First-principles data

extra rhodium atom in CH2-bridged organosilicate glass (SiCOH) with a CH2 bridge fraction of 0.25, for q = 0, averaged over cells with only the lowest-energy site of each counted
functional: r2SCAN+rVV10 on r2SCAN geometries
remark: not checked against measurements; the glass is a bond-switching model
dissolution energy relative to bulk Rh: 3.37 eV
solution energy relative to a free rhodium atom: -2.42 eV

amorphous In-Ga-Zn oxide (In:Ga:Zn = 5:1:6), O atom (bonded to 3 In and 1 Zn; 3.26 Å from the defect) at an O vacancy (charge 0; the missing O was bonded to 3 In and 1 Zn; nearest metals Zn at 1.6 Å, In at 2.1 Å, In at 2.3 Å, In at 2.8 Å and In at 2.9 Å)
functional: r²SCAN
remark: not checked against measurements; a learned potential made the glass; with the core hole its sign may differ
O 1s binding energy shift in the initial-state approximation, relative to the O mean in the pristine film: 0.45 eV
O 1s BE shift (initial state only, same atom, defective minus pristine): -0.01 eV

β-Ga2O3 (space group C2/m, #12), substitutional tungsten impurity at the gallium site, charge 0, spin 3/2, on the Ga site with 6 O at a mean 2.00 Å, about Cs symmetry, nucleus: W with 6 O at 2.07 to 2.14 Å, part of the defect and with the most spin
functional: DD-PBE0 on HSE06 geometries
Voronoi spin population of the atom: 2.300 electrons

the aqueous cleavage of the Si-Br bond of Si(SiH3)3-Br (a cluster model of silicon after a halogen's etch) by acid hydrolysis with H3O⁺, 4 further explicit waters, etchant at 1 mol/L, associative path
functional: PBE0-D3(BJ)/SMD//B3LYP-D4
remark: this method missed its lab check; probably too high, as the hydronium must stay beside the bond
relative Gibbs energy of the pre-reactive complex (25 °C, separated reactants as zero): 33.2 kJ mol⁻¹
Gibbs free energy of the intermediate (adduct) relative to the separated reactants at 25 °C: 41.3 kJ mol⁻¹
Gibbs energy ΔG of the post-reactive complex relative to the reactants at infinite separation (25 °C): 42.8 kJ mol⁻¹

(0001)-oriented α-Al2O3 with a hydroxylated surface, 15.3 bridge-bonded OH per nm², reaction O-H* + O-SiH(NMe2)2* → (O)2SiH(NMe2)* + HNMe2 (later ligand exchange; following O-H* + SiH(NMe2)3 → O-SiH(NMe2)2* + HNMe2; the grafted Si is bonded to one O of the surface), 1.37 nm² supercell
functional: r2SCAN+rVV10
ΔE_ZPE of activation: -0.08 eV

one V atom on free-standing monolayer 1H-MoS2 with Nb in place of one Mo, at the transition state for passing through
functional: r2SCAN+rVV10
shortest V-Nb distance: 2.33 angstrom
E_def(sheet): 4.77 eV

densified form of amorphous SiO2, reaction Si-O + NH3 → Si-NH2 + H-O of one molecule with one Si-O bond, single typical site: bond length 1.62 Å, Si under attack with 4 O neighbors, departing O with 2 Si neighbors and a bond angle of 137°
functional: PBE0-D3(BJ) on r2SCAN+rVV10 geometries
remark: the glass is a bond-switching model; the attacked bond doesn't fully break
computed E_LUMO − E_HOMO at Γ for the TS cell: 6.97 eV
computed Γ–Γ gap of the periodic cell in the product configuration: 7.78 eV

RhCl(PF3)2 adsorbed on Rh(211) with a precoverage of 7.3 CO nm⁻², supercell area of 1.78 nm²
functional: rev-vdW-DF2
remark: this method missed its lab check on clean surfaces; it may split as it lands; a bond is so stretched that an adsorbate may be little more than its pieces; an adsorbed state may be short-lived
ΔE_ads relative to the clean surface (positive = weaker adsorption): 1.10 eV

gaseous MnCp(CO)(CNMe), name: carbonyl(cyclopentadienyl)(methyl isocyanide)manganese
functional: ωB97M-V//ωB97X-D3(BJ)
remark: a ground state's spin is unsure; spin-contaminated
anion relaxation energy (E_relaxed − E_neutral geometry): -0.73 eV

the gas-phase oxygen transfer Rh(C2H4)2(acac) + N2O → RhO(C2H4)2(acac) + N2, acac: acetylacetonate
functional: r2SCAN-D4//ωB97X-D3(BJ)
remark: the same calculation in ωB97M-V missed its lab check on activation energies; spin-contaminated; a far lower saddle may exist
enthalpy barrier at 298 K with respect to the free reactants on the singlet potential energy surface: 140.8 kJ mol⁻¹

one O atom on free-standing graphene with a four-atom hole (one C and its three neighbours)
functional: RPBE-D3(0) on r2SCAN+rVV10 geometries
remark: barely checked against measurements; a lower site may be missing
E_ads at the preferred site (vs. isolated atom, > 0 if bound): 6.73 eV
deepest-site energy with respect to half an O2 molecule: -3.85 eV
change in adsorption energy from the pristine sheet to the deepest site, negative if more strongly bound: -4.91 eV

gaseous SnH3Br, name: bromotrihydridotin
functional: binary-encounter-Bethe (BEB) theory on G0W0 levels//ωB97X-D3(BJ)
remark: not checked against measurements
Maxwell-averaged electron ionisation rate coefficient ⟨σv⟩ at Te = 2 eV: 3e-16 m³/s
Maxwell-averaged electron ionisation rate coefficient ⟨σv⟩ at Te = 3 eV: 2.6e-15 m³/s
Maxwell-averaged electron ionisation rate coefficient ⟨σv⟩ at Te = 5 eV: 1.7e-14 m³/s
Maxwell-averaged electron ionisation rate coefficient ⟨σv⟩ at Te = 10 eV: 8.1e-14 m³/s

Ti2CN (space group I41/amd), Ni migration by the vacancy mechanism, an ordered alloy, on Ti's site, paired with a vacancy of Ti
functional: optB86b-vdW on r2SCAN geometries
remark: the same calculation in r2SCAN missed its lab check; diffusion in real samples may be far faster
Ea for diffusion, equilibrium cv, vs. bulk Ti: 8.99 eV

wurtzite AlN (space group P63mc), Mg on Al's site next to O on N's site, charge +1, spin 1/2, about Cs symmetry, nucleus: N with 4 Al at 1.89 to 1.90 Å, 2.92 Å from the atom with the most spin, mean of 2 alike
functional: r2SCAN on HSE06 geometries
CQ(¹⁴N): 0.42 MHz
Voronoi spin population of the atom: 0.062 electrons

initially clean ZrN(100) after adsorption of 14.3 Br atoms per nm², reaction 1/2 Br2(g) → Br(surface), 0.84 nm² supercell
functional: RPBE//r2SCAN+rVV10
remark: not checked against measurements; a rebuilt layer, which a real surface needn't reach; its electronic state is in doubt
average ΔE of reaction over the coverage range from zero to the present coverage: -1.43 eV
mean ΔE_rxn from 9.5 nm⁻² up to this coverage: -1.11 eV

cubic hafnium carbide HfC (space group Fm-3m, #225), yttrium diffusing by the vacancy mechanism, Hf-site substitutional–vacancy pair, vacancy also on the Hf site
functional: r²SCAN
net atomic charge of Y from Bader analysis, lowest-energy state: 1.74 e
magnetic moment of the yttrium atom in the minimum-energy configuration: 0.09 μB
defect relaxation volume in the ground state: 7.4 Å^3
closest Y-C contact in the lowest-energy structure: 2.39 angstrom